First-principles data

| Compound | Case | Functional | Remark | Result |
|---|---|---|---|---|
| methylated amorphous SiO2 (a model of SiOCH), with 2.8 Si-CH3 and 1.4 OH per nm² | reaction O-H* + Ir(MeCp)(chd) → O-Ir(MeCp)(chd·H)* (Ir(MeCp)(chd) = (1,3-cyclohexadiene)(methylcyclopentadienyl)iridium), 1.45 nm² cell, gas at 10 Pa | transition-state theory on r2SCAN+rVV10 | this method missed its lab check on sticking probabilities; one patch of a glass that a learned potential made; the slab may have a lower form | activation energy for reaction out of the adsorbed state from the Arrhenius equation at 250 °C 1.37 eV; log10 of the frequency factor for reaction of the adsorbed molecule in s⁻¹ at 250 °C 11.4; lg(k/s⁻¹) for the reaction starting from the adsorbed state, 250 °C -1.9; log10 kr (reverse reaction, kr in s⁻¹) at 250 °C 2.3; log10 of forward reaction events per site per second at 250 °C, disregarding the reverse reaction -8.9 |
| Cu2O(100) with 5.6 bridging OH per nm² (a model of copper's native oxide), carrying the product of O-H* + Mo(MeCp)(CO)2(NO) → O-Mo(CO)2(NO)* + MeCpH | reaction Mo(CO)2(NO)* + H2 → MoH(CO)2(NO)* + H* (with that H on an atom that held the fragment), lateral cell area 1.43 nm², under 10 Pa of gas | transition-state theory on HSE06-D3(BJ)//r2SCAN+rVV10 | not checked against measurements | activation energy for reaction out of the adsorbed state from the Arrhenius equation at 250 °C 0.87 eV; lg(k/s⁻¹) for the reaction starting from the adsorbed state, 250 °C 4.3; log10 kr (reverse reaction, kr in s⁻¹) at 250 °C 3.7; log10 of forward reaction events per site per second at 250 °C, disregarding the reverse reaction -4.9 |
| Si0.5Ge0.5(100)-(2×1) slab with one H adsorbed on each atom of the surface dimers | reaction Ge-H* + Ru(EtCp)2 → Ge-Ru(EtCp)* + EtCpH (Ru(EtCp)2 = bis(ethylcyclopentadienyl)ruthenium), lateral cell area 1.22 nm², under 10 Pa of gas | transition-state theory on r2SCAN+rVV10 | this method missed its lab check on sticking probabilities; one random arrangement of the alloy | activation energy for reaction out of the adsorbed state from the Arrhenius equation at 250 °C 1.89 eV; log10 of the frequency factor for reaction of the adsorbed molecule in s⁻¹ at 250 °C 12.7; lg(k/s⁻¹) for the reaction starting from the adsorbed state, 250 °C -5.5; log10 kr (reverse reaction, kr in s⁻¹) at 250 °C 6.9; log10 of the reaction probability per surface collision at 250 °C -17.6 |
| clean TiN(100) surface | reaction [CHO2]* + Mo(CO)6 → [CHO2]Mo(CO)5* + CO at a full inhibitor layer of HCOOH (bound by HCOOH → CHO2* + ½ H2; 5.6 per nm²), less one molecule per cell,, lateral cell area 1.78 nm², under 10 Pa of gas | transition-state theory on rev-vdW-DF2//r2SCAN+rVV10 | not checked against measurements; from a constrained structure, not a true saddle; its electronic state is in doubt; with estimated vibrations | activation energy for reaction out of the adsorbed state from the Arrhenius equation at 250 °C 1.69 eV; lg(k/s⁻¹) for the reaction starting from the adsorbed state, 250 °C -3.2 |
| amorphous HfO2 surface with 6.7 F atoms per nm² | reaction F* + Hf(MeCp)2Me(OMe) → OMe* + Hf(MeCp)2MeF (Hf(MeCp)2Me(OMe) = methoxo(methyl)bis(methylcyclopentadienyl)hafnium), lateral cell area 1.19 nm², under 10 Pa of gas | transition-state theory on HSE06-D3(BJ)//r2SCAN+rVV10 | r2SCAN+rVV10 missed its lab check on sticking probabilities; one patch of a glass that a learned potential made; the saddle may be that of another motion; the slab has a lower form | activation energy for reaction out of the adsorbed state from the Arrhenius equation at 250 °C 1.01 eV; lg(k/s⁻¹) for the reaction starting from the adsorbed state, 250 °C 2.6; log10 kr (reverse reaction, kr in s⁻¹) at 250 °C 7.7; log10 of the reaction probability per surface collision at 250 °C 0.0 |
| clean Cu(111) surface | reaction C5H7N2* + H2 → IMe + H* at a full inhibitor layer of 1,3-dimethylimidazol-2-ylidene (bound by IMe → C5H7N2* + ½ H2; 3.4 per nm²), lateral cell area 1.48 nm², under 10 Pa of gas | transition-state theory on r2SCAN+rVV10 | this method missed its lab check on layers' densities and losses; a higher saddle may lie on the way | activation energy for reaction out of the adsorbed state from the Arrhenius equation at 250 °C 0.66 eV; log10 of the frequency factor for reaction of the adsorbed molecule in s⁻¹ at 250 °C 10.4; lg(k/s⁻¹) for the reaction starting from the adsorbed state, 250 °C 4.0; log10 kr (reverse reaction, kr in s⁻¹) at 250 °C 0.5; log10 of the reaction probability per surface collision at 250 °C -8.6 |
| amorphous Si3N4 with 4.3 NH2 and 4.3 NH per nm² | reaction N-H* + NiCp2 → N-Ni(C5H5)* + CpH (NiCp2 = bis(cyclopentadienyl)nickel), 1.16 nm² cell, gas at 10 Pa | transition-state theory on rev-vdW-DF2//r2SCAN+rVV10 | this method missed its lab check on sticking probabilities; a lower path may exist; a spin crossing wasn't calculated; its edge-sharing tetrahedra may be unusually reactive; one patch of a glass that a learned potential made; the slab has a lower form | activation energy for reaction out of the adsorbed state from the Arrhenius equation at 250 °C 1.02 eV; lg(k/s⁻¹) for the reaction starting from the adsorbed state, 250 °C 0.3; log10 kr (reverse reaction, kr in s⁻¹) at 250 °C 7.4; log10 of the reaction probability per surface collision at 250 °C -11.2 |
| (0001) facet of hexagonal La2O3 bearing 10.0 hydroxyl (OH) groups per square nanometer | reaction [C6H6N]* + MoO2Cl2 → Cl* + [C6H6N]MoO2Cl at a full inhibitor layer of aniline (bound by aniline + OH* → C6H6N* + H2O; 3.3 per nm²), less one molecule per cell,, lateral cell area 1.20 nm², under 10 Pa of gas | transition-state theory on r2SCAN+rVV10 | not checked against measurements; from a constrained structure, not a true saddle; the products lie above the transition state; the slab has a lower form; the surface has many forms, and lower ones may exist; with estimated vibrations | activation energy for reaction out of the adsorbed state from the Arrhenius equation at 400 °C 0.34 eV; log10 of the frequency factor for reaction of the adsorbed molecule in s⁻¹ at 400 °C 13.2; lg(k/s⁻¹) for the reaction starting from the adsorbed state, 400 °C 10.7; log10 of the reaction probability per surface collision at 400 °C 0.0 |
| amorphous InGaZnO4 with 6.9×10¹⁴ OH/cm² | reaction Mo(PhEt)2 → Mo(PhEt)* + PhEt (Mo(PhEt)2 = bis(ethylbenzene)molybdenum), lateral cell area 1.16 nm², under 10 Pa of gas | transition-state theory on r2SCAN+rVV10 | this method missed its lab check on sticking probabilities; a lower path may exist; an electron probably moves on adsorption; crowded by its periodic images; one patch of a glass that a learned potential made; the slab has a lower form | activation energy for reaction out of the adsorbed state from the Arrhenius equation at 250 °C 1.48 eV; log10 of the frequency factor for reaction of the adsorbed molecule in s⁻¹ at 250 °C 13.2; lg(k/s⁻¹) for the reaction starting from the adsorbed state, 250 °C -1.1 |
| amorphous Al2O3 with 7.2×10¹⁴ OH/cm² | reaction C11H19O2* + H2 → Hthd + H* at a full inhibitor layer of 2,2,6,6-tetramethyl-3,5-heptanedione (enol) (bound by Hthd + OH* → C11H19O2* + H2O; 1.8 per nm²), lateral cell area 1.11 nm², under 10 Pa of gas | transition-state theory on r2SCAN+rVV10 | this method missed its lab check on layers' densities and losses; a higher saddle may lie on the way; crowded by its periodic images; one patch of a glass that a learned potential made; the slab has a lower form | activation energy for reaction out of the adsorbed state from the Arrhenius equation at 250 °C 1.91 eV; log10 of the frequency factor for reaction of the adsorbed molecule in s⁻¹ at 250 °C 11.0; lg(k/s⁻¹) for the reaction starting from the adsorbed state, 250 °C -7.4; log10 of the reaction probability per surface collision at 250 °C -21.3 |
| clean W(110) surface | reaction Hf(NMe2)4 → C8H23HfN4* + H* (by C-H scission; Hf(NMe2)4 = tetrakis(dimethylamido)hafnium) at a full inhibitor layer of tris(dimethylamino)(methyl)silane (bound by SiMe(NMe2)3 → SiC5H15N2* + C2H6N*; 1.3 per nm²), less one molecule per cell,, lateral cell area 1.48 nm², under 10 Pa of gas | transition-state theory on rev-vdW-DF2//r2SCAN+rVV10 | not checked against measurements; with estimated vibrations | activation energy for reaction out of the adsorbed state from the Arrhenius equation at 250 °C 0.34 eV; lg(k/s⁻¹) for the reaction starting from the adsorbed state, 250 °C 9.9; log10 kr (reverse reaction, kr in s⁻¹) at 250 °C 4.2; log10 of the reaction probability per surface collision at 250 °C 0.0 |
| clean Ru(0001) surface | reaction Ru(tmm)(CO)3 → Ru(tmm)(CO)2* + CO* (Ru(tmm)(CO)3 = tricarbonyl(trimethylenemethane)ruthenium) at a full inhibitor layer of 1-octanethiol (bound by OctSH → C8H17S* + ½ H2; 5.7 per nm²), less one molecule per cell,, lateral cell area 1.57 nm², under 10 Pa of gas | transition-state theory on optB88-vdW//r2SCAN+rVV10 | not checked against measurements; from a constrained structure, not a true saddle; the inhibitors move aside, over an unknown barrier; the reference layer relaxed to a lower form; the top may be a constrained point on the way into the layer; with estimated vibrations | activation energy for reaction out of the adsorbed state from the Arrhenius equation at 250 °C 1.22 eV; lg(k/s⁻¹) for the reaction starting from the adsorbed state, 250 °C 0.3; log10 kr (reverse reaction, kr in s⁻¹) at 250 °C -4.0; log10 of the reaction probability per surface collision at 250 °C -13.8 |
| native oxide of Co metal (wurtzite CoO(0001) model, 5.7 bridging OH groups per nm²) | reaction [C4H9O3P]H* + MoCl5 → [C4H9O3P]MoCl4* + HCl at a full inhibitor layer of butylphosphonic acid (bound by BuPO3H2 → PC4H10O3* + H*; 2.8 per nm²), lateral cell area 1.40 nm², under 10 Pa of gas | transition-state theory on optB88-vdW//r2SCAN+rVV10 | not checked against measurements; an unconfirmed saddle; its electronic state is in doubt; this method nearly closes the oxide's gap; with estimated vibrations | activation energy for reaction out of the adsorbed state from the Arrhenius equation at 400 °C 0.63 eV; lg(k/s⁻¹) for the reaction starting from the adsorbed state, 400 °C 8.5; log10 of the reaction probability per surface collision at 400 °C 0.0 |
| AlN(0001), with NH2 on three in four of the top Al atoms and NH3 on the rest, carrying the product of N-H* + MoCp2H2 → N-MoH2(C5H5)* + CpH | reaction MoH2(C5H5)* + H2 → MoH3* + CpH, lateral cell area 1.00 nm², under 10 Pa of gas | transition-state theory on r2SCAN+rVV10 | not checked against measurements; a higher saddle may lie on the way; a spin crossing wasn't calculated; the polar slab has an unscreened field; the precursor's own reaction is doubtful | activation energy for reaction out of the adsorbed state from the Arrhenius equation at 250 °C 1.27 eV; log10 of the frequency factor for reaction of the adsorbed molecule in s⁻¹ at 250 °C 9.9; lg(k/s⁻¹) for the reaction starting from the adsorbed state, 250 °C -2.4; log10 kr (reverse reaction, kr in s⁻¹) at 250 °C 1.1; log10 of forward reaction events per site per second at 250 °C, disregarding the reverse reaction -10.2 |
| amorphous MoO3 with an OH density of 4.1 nm⁻², as a model of native Mo oxide | reaction Ru(EtCp)2 → C14H17Ru* + H* (by C-H scission; Ru(EtCp)2 = bis(ethylcyclopentadienyl)ruthenium) at a full inhibitor layer of butanethiol (bound by BuSH + OH* → C4H9S* + H2O; 4.1 per nm²), lateral cell area 1.46 nm², under 10 Pa of gas | transition-state theory on optB88-vdW//r2SCAN+rVV10 | not checked against measurements; a higher saddle may lie on the way; a surface atom is drawn up, over an unknown barrier; from a constrained structure, not a true saddle; its electronic state is in doubt; one patch of a glass that a learned potential made; with estimated vibrations | activation energy for reaction out of the adsorbed state from the Arrhenius equation at 250 °C 2.54 eV; lg(k/s⁻¹) for the reaction starting from the adsorbed state, 250 °C -10.9; log10 kr (reverse reaction, kr in s⁻¹) at 250 °C 5.3; log10 of forward reaction events per site per second at 250 °C, disregarding the reverse reaction -14.5 |
| disordered RuO2 on Ru(0001) with an OH density of 3.8 nm⁻² (ruthenium native-oxide model) | reaction C6H6N* + H2 → aniline + H* at a full inhibitor layer of aniline (bound by aniline + OH* → C6H6N* + H2O; 3.8 per nm²), lateral cell area 1.57 nm², under 10 Pa of gas | transition-state theory on rev-vdW-DF2//r2SCAN+rVV10 | r2SCAN+rVV10 missed its lab check on layers' densities and losses; its electronic state is in doubt; one patch of a glass that a learned potential made | activation energy for reaction out of the adsorbed state from the Arrhenius equation at 250 °C 0.53 eV; lg(k/s⁻¹) for the reaction starting from the adsorbed state, 250 °C 5.4; log10 kr (reverse reaction, kr in s⁻¹) at 250 °C -0.6; Ea,des of the gaseous product at 250 °C (Arrhenius) 1.66 eV; 250 °C desorption rate constant of the gaseous product, as log10(k/s⁻¹) 2.2; log10 of the reaction probability per surface collision at 250 °C -8.4 |
| hydroxylated monoclinic ZrO2(-111), with 4.5 bridging OH per nm², carrying the product of Ru(dmbd)(CO)3 → Ru(dmbd)(CO)2* + CO | reaction Ru(dmbd)(CO)2* + H2 → Ru(dmbd)(CO)2(H2) (which leaves the surface), lateral cell area 1.33 nm², under 10 Pa of gas | transition-state theory on HSE06-D3(BJ)//r2SCAN+rVV10 | not checked against measurements | activation energy for reaction out of the adsorbed state from the Arrhenius equation at 250 °C 0.80 eV; lg(k/s⁻¹) for the reaction starting from the adsorbed state, 250 °C 6.0; log10 kr (reverse reaction, kr in s⁻¹) at 250 °C 8.9; Ea,des of the gaseous product at 250 °C (Arrhenius) 0.66 eV; 250 °C desorption rate constant of the gaseous product, as log10(k/s⁻¹) 11.4; log10 of the reaction probability per surface collision at 250 °C -6.8 |
| bare CoSi2(111), ending in a Si-Co-Si trilayer | reaction Hf(NMe2)4 → C8H23HfN4* + H* (by C-H scission; Hf(NMe2)4 = tetrakis(dimethylamido)hafnium) at a full inhibitor layer of (dimethylamino)trimethylsilane (bound by SiMe3(NMe2) → SiC5H14N* + H*; 2.7 per nm²), less one molecule per cell,, 1.10 nm² cell, gas at 10 Pa | transition-state theory on rev-vdW-DF2//r2SCAN+rVV10 | not checked against measurements; with estimated vibrations | activation energy for reaction out of the adsorbed state from the Arrhenius equation at 250 °C 1.62 eV; lg(k/s⁻¹) for the reaction starting from the adsorbed state, 250 °C -9.1; log10 kr (reverse reaction, kr in s⁻¹) at 250 °C 5.7; log10 of the reaction probability per surface collision at 250 °C -18.8 |
| amorphous WO3 with 4.1 OH per nm² (a model of tungsten's native oxide), carrying the product of O-H* + Ru(EtCp)(NC4H4) → O-Ru(EtCp)* + pyrrole | reaction Ru(EtCp)* + H2 → RuH(EtCp)* + H* (with that H on an atom that held the fragment), lateral cell area 1.46 nm², under 10 Pa of gas | transition-state theory on rev-vdW-DF2//r2SCAN+rVV10 | not checked against measurements; includes a rearrangement of the surface; one patch of a glass that a learned potential made; the reference surface relaxed to a lower form | activation energy for reaction out of the adsorbed state from the Arrhenius equation at 250 °C 1.24 eV; lg(k/s⁻¹) for the reaction starting from the adsorbed state, 250 °C 1.1; log10 of forward reaction events per site per second at 250 °C, disregarding the reverse reaction -5.9 |
| hydroxylated (0001) surface of wurtzite ZnO with 5.6 bridging OH groups per nm² | reaction [C6H6N]* + MoO2Cl2 → Cl* + [C6H6N]MoO2Cl at a full inhibitor layer of aniline (bound by aniline + OH* → C6H6N* + H2O; 4.9 per nm²), less one molecule per cell,, lateral cell area 1.44 nm², under 10 Pa of gas | transition-state theory on rev-vdW-DF2//r2SCAN+rVV10 | not checked against measurements; an unconfirmed saddle; the polar slab has an unscreened field; with estimated vibrations | activation energy for reaction out of the adsorbed state from the Arrhenius equation at 400 °C 0.13 eV; lg(k/s⁻¹) for the reaction starting from the adsorbed state, 400 °C 12.2; log10 kr (reverse reaction, kr in s⁻¹) at 400 °C 12.4; log10 of the reaction probability per surface collision at 400 °C -4.8 |
| Si(100)-(2×1), with one H on each dimer atom, carrying the product of Si-H* + Ru(tmm)(CO)3 → Si-Ru(CO)3(tmm·H)* | reaction Ru(CO)3(tmm·H)* + H2 → RuH(CO)3* + tmm·H2, lateral cell area 1.18 nm², under 10 Pa of gas | transition-state theory on HSE06-D3(BJ)//r2SCAN+rVV10 | not checked against measurements; the precursor's own reaction is doubtful | activation energy for reaction out of the adsorbed state from the Arrhenius equation at 250 °C 1.18 eV; lg(k/s⁻¹) for the reaction starting from the adsorbed state, 250 °C -1.2; log10 kr (reverse reaction, kr in s⁻¹) at 250 °C -1.9; Ea,des of the gaseous product at 250 °C (Arrhenius) 1.03 eV; 250 °C desorption rate constant of the gaseous product, as log10(k/s⁻¹) 7.8; log10 of the reaction probability per surface collision at 250 °C -13.4 |